Simulation summary

r2SCAN-D4//ωB97M-V run on the gas-phase reaction Y(MeCp)3 + HF → Y(MeCp)2F + MeCpH (remark: not checked against measurements; the reactants first form a complex; the barrier from the reactants' complex may be much higher) finished: enthalpy of activation at 298 K (one step, relative to separated reactants) = -55.2 kJ mol⁻¹
PBE0-D3(BJ) run on gas-phase reaction Ga(Me-amd) + H2O → Ga(OH) + HMe-amd, Me-amd: N,N'-dimethylacetamidinato (remark: not checked against measurements; the saddle lies below the separated products; the reactants first form a complex; the barrier from the reactants' complex may be much higher) finished: enthalpy of activation at 298 K (one step, relative to separated reactants) = -25.3 kJ mol⁻¹, ΔS^‡ of the elementary step at 298 K and 1 bar, vs. separated reactants = -166 J/(mol K)